First-principles data

| Crystal | Space group | System | Functional | Remark | Result | lab value |
|---|---|---|---|---|---|---|
| tetragonal RhNb4Ta3 | P4/mmm, #123 | (110) surface, film thickness 6.9 Å | r²SCAN | - | work function Φ 4.54 eV | - |
| ZrNb2VN4 | Pmm2 | Sb substituting for Nb (site 1 of 2), 12.5% Sb | r²SCAN | - | DOS within ~0.4 eV of EF 0.348 states/eV per atom | - |
| monoclinic AuY6Se5 | C2/m, #12 | (010) surface, film thickness 18.2 Å | GGA-PBEsol | - | surface energy 1.03 J/m2 | - |
| Pb2CdS3 | Imm2 | (100) surface, 8.4 Å film | PET-MAD-S 1.6 (machine-learned potential) | - | surface energy 0.26 J/m2 | - |
| hexagonal MoSi2C3 | P63mc, #186 | neutral missing C atom (v_C) (next to 3 Mo and 1 Si), vs. pure elements, 48 atoms/cell | DFT-LDA | doubtful: it includes the strain energy of another functional's geometry | defect formation energy 1.07 eV | - |
| rhombohedral Ni2SrAs2O8 | R-3, #148 | Cl-on-O substitution (Cl_O) (4-fold site), 1/32 substitution | evGW0@r2SCAN | - | theoretical maximum gap around the Fermi energy 2.382 eV; theoretical HOMO-LUMO energy gap ΔEHL 2.382 eV | - |
| monoclinic SnVS2Se2 | Pm, #6 | - | MACE-MPA-0 (machine-learned potential) | doubtful: it includes the strain energy of another functional's geometry | ΔEf -0.50 eV/atom | - |
| monoclinic SnCaK2O4 | P2/m, #10 | neutral missing K atom (v_K) (site 2 of 2), 32-atom simulation cell | DFT-LDA | - | total spin moment ms of the cell 0.953 μ_B; highest spin magnetic moment among all atomic sites 0.119 μ_B | - |
| tetragonal NiRb2Br4Cl2 | I4/mmm, #139 | - | SG4 | - | DOS within ~0.2 eV of EF 0.177 states/eV per atom | - |
| monoclinic Au2Pd6Zr | C2/m, #12 | - | TASK | - | DOS within ~0.2 eV of EF 0.339 states/eV per atom | - |
| Hf4Pd4Te15Cl | P3m1 | - | MS-PBEl | - | DOS within ~0.4 eV of EF 0.375 states/eV per atom | - |
| tetragonal CuBa2N2 | I4/mmm, #139 | (100) surface, film thickness 4.0 Å | PBEsol+DMFT | - | long-time d-shell moment in the paramagnet (maximum over sites) 0.016 μ_B; largest equal-time local magnetic moment of any d shell 0.427 μ_B; mass enhancement m*/m 1.003 | - |
| tetragonal Co5Ta4 | I4/mmm, #139 | - | SevenNet-0 (machine-learned potential) | - | ΔEf -0.25 eV/atom | - |
| monoclinic Nb2FeO6 | C2/m, #12 | (010) surface, film thickness 5.6 Å | HSE | - | electron affinity 2.70 eV | - |
| monoclinic Mg2GeSiO6 | P21/c, #14 | neutral missing Si atom (v_Si), 40-atom simulation cell | optB88-vdW | - | total spin moment ms of the cell 4 μ_B; highest spin magnetic moment among all atomic sites 0.434 μ_B | - |
| monoclinic AlIn5P4As2 | Pm, #6 | neutral As-on-P antisite defect (As_P) (site 3 of 4), 24-atom simulation cell | HSE | - | theoretical maximum gap around the Fermi energy 1.313 eV; theoretical HOMO-LUMO energy gap ΔEHL 1.313 eV | - |
| AlRhCl6 | - | Co-on-Rh substitution (Co_Rh) in a sheet, 1/4 substitution | HSEsol | - | theoretical maximum gap around the Fermi energy 3.178 eV; theoretical HOMO-LUMO energy gap ΔEHL 3.178 eV | - |
| monoclinic Pb2CdBa3Sr2Te8 | C2/m, #12 | - | HSE | doubtful: it includes the strain energy of another functional's geometry | ΔE_mix vs. P2/m SrBa2PbTe4 and P2/m SrCd2PbTe4 38.24 meV/atom | - |
| Cd2MgZn3O6 | Cm | - | r²SCAN | - | orientationally averaged effective hole mass (harmonic average) 0.582 m₀ | - |
| tetragonal Rh11CdTa4 | P4/mmm, #123 | pair in the middle configuration | WC | doubtful: it includes the strain energy of another functional's geometry | energy of the pair relative to the two isolated defects 0.000 eV | - |
| hexagonal LuTeH | P-6m2, #187 | - | SCAN+rVV10 | - | electron effective mass m* 0.29 m₀ | - |
| orthorhombic Al5Ru6Nb | Immm, #71 | (001) surface, film thickness 6.4 Å | r2SCAN+SOC | doubtful: it includes the strain energy of another functional's geometry | surface energy 2.43 J/m2 | - |
| Cd5Sn3S8 | Pmm2 | - | r²SCAN | - | density ρ 5.544 g/cm^3; mean NN distance 2.736 angstrom; a-axis lattice constant 3.952 angstrom; unit-cell edge length b 11.30 angstrom; lattice constant c 7.878 angstrom; average bond length from Cd to its 6 closest atoms 2.765 angstrom | - |
| TiMoSi2C4 | P3m1 | neutral C-on-Si antisite (site 2 of 2), 32-atom cell | vdW-DF3-opt1 | - | DOS within ~0.4 eV of EF 0.371 states/eV per atom | - |
| tetragonal Nb5Se4 | I4/m, #87 | - | GGA-PBEsol | - | a-axis lattice constant 9.857 angstrom; lattice constant c 3.403 angstrom | a = 9.871, c = 3.453 Å (Ti5Te4 type) |
| tetragonal Ni7Cr | P4/mmm, #123 | - | GGA-PBEsol | - | DOS within ~0.4 eV of EF 1.605 states/eV per atom; spin polarization near EF -22.60 %; highest spin magnetic moment among all atomic sites 0.751 μ_B | - |
| chalcopyrite ZnSiP2 | I-42d | Co substituting for Zn, 1 in 8 | r²SCAN | - | a-axis lattice constant 5.362 angstrom; lattice constant c 10.44 angstrom; mean dopant–neighbour distance over the 4 closest atoms 2.295 angstrom; per-atom volume change ΔV/V0 -0.617 % | - |
| orthorhombic AlTi5 | Cmmm, #65 | - | r²SCAN | - | DOS within ~0.4 eV of EF 1.179 states/eV per atom; isotropic shear modulus μ (Hill approximation) 55.11 GPa; Young's modulus (Voigt–Reuss–Hill average) 142.8 GPa; isotropic Poisson ratio (VRH) 0.295; longitudinal acoustic velocity (polycrystalline average) 6.585 km s⁻¹; transverse elastic wave velocity in the polycrystal 3.549 km s⁻¹ | - |
| monoclinic Al2GaIn5As8 | Pm, #6 | - | HSE | - | theoretical maximum gap around the Fermi energy 0.908 eV; theoretical HOMO-LUMO energy gap ΔEHL 0.908 eV | - |
| orthorhombic Pb4SeTeS2 | Cmmm, #65 | - | r²SCAN | - | density ρ 7.728 g/cm^3; mean NN distance 3.059 angstrom; a-axis lattice constant 8.739 angstrom; unit-cell edge length b 12.37 angstrom; lattice constant c 4.372 angstrom; average bond length from Te to its 6 closest atoms 3.156 angstrom | - |
| tetragonal InScYN3 | P4/nmm, #129 | neutral missing Y atom (v_Y), 48-atom simulation cell | HSE | - | theoretical maximum gap around the Fermi energy 1.439 eV; theoretical HOMO-LUMO energy gap ΔEHL 0.000 eV | - |
| Heusler GaFe2Ti | - | neutral Ga-on-Ti antisite defect (Ga_Ti), 32-atom simulation cell | BEEF-vdW | doubtful | total spin moment ms of the cell 7.509 μ_B | - |